Calculated properties

r2SCAN+U gives Hg1 Mg24 Ni3 O32 Zn4 (I4/mmm, No. 139) a theoretical E_g^SOC of 1.92 eV.
HSEsol predicts that Hg8 Mg8 Pb1 Se32 Zn15 (P-4, No. 81) has a theoretical E_g^SOC of 1.23 eV, a density ρ of 5.72 g cm⁻³ and an E_compound − E_competing phases of 37 meV per atom.
r2SCANh gives Bi3 Ga1 Nb12 O36 (Cm, No. 8) a theoretical E_g^SOC of 3.61 eV, a density ρ of 5.94 g cm⁻³ and an E_compound − E_competing phases of 46 meV per atom.
HSEsol predicts that Rb24HgCd7I40 (I-4m2) has a theoretical E_g^SOC of 3.11 eV, a density ρ of 4.30 g cm⁻³ and an E_compound − E_competing phases of 16 meV per atom.